First-principles data

Compound; Method; Remark; Activation energy including any defect formation (along [001]) [eV]
Cr grain-boundary diffusion in fcc Au along the Σ5 (310)[001] symmetric tilt boundary; RPBE; "the same calculation in r2SCAN missed its lab check; may depend on the cell's width"; 0.72